First-principles data

Compound	Symmetry	Method	Result
Sn	Cmce	r²SCAN	average DOS within approximately ±0.4 eV of the Fermi level 0.523 states/eV per atom
SrFeNiO4	Cm	PBE+U	formation energy per atom -1.84 eV per atom